Computed values

We ran HSE06-D3(BJ) on r2SCAN+rVV10 geometries on a bilayer of α-In2Se3-type Al2Te3 (fourfold side down) on α-In2Se3-type Al2Te3 (fourfold side up) in AcBbA AbBcA stacking (anion positions in capital letters, lowest atomic plane first) (remark: not checked against measurements; sensitive to the layer spacing, which this method didn't relax) and found that its total energy with respect to the AcBbA BcCaB configuration is 142.78 meV per unit cell.